* gold (Au) (Fm-3m), interstitial B atom (B_i), ground-state configuration, B adjacent to 6 Au: r2SCAN vibrational energy ħω of B in the fixed host (lowest of three modes) 57 meV, vibrational energy ħω of B in the fixed host (middle of three modes) 57 meV, vibrational energy ħω of B in the fixed host (highest of three modes) 57 meV